Computed values

BaNi2P2 (space group I4/mmm); DFT-r2SCAN; width of the spectral range with hyperbolic behavior 0.00 eV; C* 6; CIELAB lightness 62; a* 6; b* -1; minimum plasma frequency over polarization directions 3.11 eV
Ac2PI (space group R-3m), wavelength: 633, thickness: 10; r²SCAN, from the optical spectrum; intraband plasma frequency 2.61 eV
Ge2Mg3Pt3Sb (space group Imm2, no. 44); r²SCAN, for the best-conducting or the mean polarisation; lowest plasmon energy (best-conducting or mean polarization) 16.07 eV
KYS2 (space group R-3m); DFT-r2SCAN; total magnetic moment per atom 0.00 μ_B/atom